When tetragonal barium zirconium titanium oxide Ba2ZrTiO6 in #123 (under uniaxial strain of +1.5% in the [110] direction) is calculated with r²SCAN (remark: doubtful), the hole eff. mass (directional harmonic avg.) is 1.343 m₀.

When ZrSiO4 (I41/amd) is measured, the formation enthalpy is -2023.8 kJ/mol (zircon, 298 K). When ZrSiO4 in I41/amd is calculated with GGA-PBE, the E_form is -3.09 eV per atom.

We ran PET-MAD-S 1.6 (machine-learned potential) on Al2Ag3In3 in P-6m2 and found that its E_form is 0.10 eV per atom.

When rhombohedral chromium niobium nitride CrNbN2 in #166 is calculated with MACE-MPA-0 (machine-learned potential), the Voigt–Reuss–Hill shear modulus is 82.28 GPa, the E_VRH is 224.5 GPa, the elastic modulus C11 is 384.7 GPa, the elastic modulus C12 is 212.7 GPa, the elastic modulus C13 is 223.0 GPa and the elastic modulus C33 is 397.4 GPa.

When tetragonal intermetallic CsRbAu2 in #123 is calculated with PET-OMat-S (machine-learned potential), the bulk modulus K is 11 GPa.

When monoclinic titanium chromium molybdenum nitride Ti4CrMoN6 in #12 (under uniaxial strain of +1.2% in the [100] direction) is calculated with CHGNet 0.3.0 (machine-learned potential), the strain energy E_s is 0.474 meV per atom and the stress along the uniaxial loading direction (positive for tension) is 1.337 GPa.

We ran GFN1-xTB (tight binding) on orthorhombic Ge5Si in #44 (under biaxial strain of -0.5% in the (001) plane) and found that its lowest ω_opt(Γ) (< 0 if imaginary) is 63.93 cm^-1.

We ran GGA-PBE on orthorhombic tantalum oxide Ta2O5 in #65 (under an applied pressure of 5 GPa) (remark: without LO-TO splitting) and found that its top zone-centre optical mode is 875 cm^-1.